Ca$_{9}$Sn$_{3}$O$_{2}$ (P$\bar{3}$m1) was studied in AMSET without the carriers' screening of phonons (r2SCAN's bands fitted to HSE06's, with spin-orbit coupling), where its relative contribution of polar optical phonons to hole scattering in the pure crystal at 600 K equals 94 %, its thermoelectric power factor (PF) anisotropy ratio, best/worst axis, with hole doping optimized for the best axis (AMSET, T = 600 K) equals 1.3, its p-type PF_max (AMSET, best axis, 600 K) equals 12.5 μW/(cm K²), its electrical conductivity σ computed with AMSET for 10¹⁹ cm⁻³ hole doping at 600 K equals 13 S/cm and its AMSET-calculated mobility at 600 K for a hole concentration of 10¹⁹ cm⁻³ equals 8 cm²/(V s). Within r2SCAN, Zr$_{2}$Nb$_{2}$C$_{3}$ (C2/m) is found to have a shear modulus G of 141 GPa and a Young's modulus of 344 GPa.